Simulation summary

Crystal; Theory; Remark; Result
the (10-12)[1-210] symmetric tilt grain boundary in hcp Ru; LAK + Landauer transport; the same calculation in r2SCAN missed its lab check; "specific resistance 0.550 fΩ m²; mean electron reflection probability 49.0 %; Landauer conductance per unit area 0.8918 ×10¹⁵ S/m²"
Σ3(441)/(225)[11̄0] asymmetric tilt GB in bcc W; LAK + Landauer transport; the same calculation in r2SCAN missed its lab check; "specific resistance 1.81 fΩ m²; R̄ (incident from (441) grain) 55.7 %; R̄ (incident from (225) grain) 57.7 %; Landauer conductance per unit area 0.3136 ×10¹⁵ S/m²"
70.5°[110] (0 0 1)/(2̄ 2 1) ATGB in fcc Cu; r2SCAN + Landauer transport; "this method missed its lab check; a lower structure may exist"; "specific resistance 0.123 fΩ m²; R̄ (incident from (0 0 1) grain) 11.1 %; R̄ (incident from (2̄ 2 1) grain) 13.1 %; Landauer conductance per unit area 0.9874 ×10¹⁵ S/m²"